According to mBJ, YPb2NbO6 (P4/mmm) (fixed ScPb2NbO6 cell) (remark: doubtful) has a hole mass (harmonic mean over directions) of 0.714 m_e.
At the DFT-PBEsol level, LaScO3 (P-3m1) shows a hole mass (harmonic mean over directions) of 3.615 m_e.
According to DFT-PBE, Ta2O5 (Pmmn) (biaxially strained by -1% in the (100) plane) (remark: doubtful: the cell's symmetry or starting geometry may have kept it from a lower structure) has a hole mass (harmonic mean over directions) of 2.203 m_e, an energy relative to the unstrained cell of 3.316 meV/atom and a mean in-plane stress, positive in tension of -3.155 GPa.
According to r²SCAN+rVV10, a two-dimensional crystal of ScTeCl (uniaxial strain εxx = +1%, x ∥ shortest lattice vector) has a hole mass (harmonic mean over directions) of 1.616 m_e.
According to DFT-PBEsol, GeZrO4 (Pc) (remark: doubtful) has a hole mass (harmonic mean over directions) of 3.247 m_e.
At the DFT-PBEsol level, Hf3SnO8 (Pmm2) (+1% uniaxial strain along [100]) shows a hole mass (harmonic mean over directions) of 1.450 m_e.
At the GFN1-xTB (tight binding) level, SnSi4C5 (P3m1) (under biaxial strain of +1.5% in the (0001) plane, other dimensions fixed) shows a hole mass (harmonic mean over directions) of 1.182 m_e, an energy relative to the unstrained cell of 8.252 meV/atom and a mean in-plane stress, positive in tension of 7.310 GPa.
According to mBJ, Sn3GeO8 (Pmmm) (+0.75% shear strain between [001] and [010]) has a hole mass (harmonic mean over directions) of 2.124 m_e.
According to DFT-PBE, InScN2 (P-4m2) has a hole mass (harmonic mean over directions) of 1.157 m_e, a shear modulus (Hill average) of 45.00 GPa, a Young's modulus (Hill average) of 121.0 GPa, an elastic constant C11 of 219.2 GPa and an elastic constant C12 of 65.61 GPa.
At the PBEsol+D3(BJ) level, La4O3S3 (P2/m) (at a pressure of 4.5 GPa) (remark: doubtful) shows a hole mass (harmonic mean over directions) of 0.604 m_e.
At the PBE+D3(BJ) level, MgZnO2 (Pmn2_1) shows a hole mass (harmonic mean over directions) of 0.929 m_e.
At the PBE+SOC level, BaPbZr2O6 (Pmm2) (biaxially strained by +3% in the (001) plane) (remark: doubtful) shows a hole mass (harmonic mean over directions) of 1.624 m_e.
According to DFT-PBEsol, Zr3HfO8 (P-4m2) (biaxially strained by +1% in the (001) plane) (remark: doubtful) has a hole mass (harmonic mean over directions) of 1.450 m_e.
At the DFT (LDA) level, CdZnS2 (P-4m2) shows a hole mass (harmonic mean over directions) of 0.302 m_e.
At the DFT-PBE level, Zn4SnSiO8 (F-43m) (remark: doubtful) shows a hole mass (harmonic mean over directions) of 2.391 m_e.
At the DFT-PBE level, ScGaY2N4 (P-42m) shows a hole mass (harmonic mean over directions) of 1.421 m_e.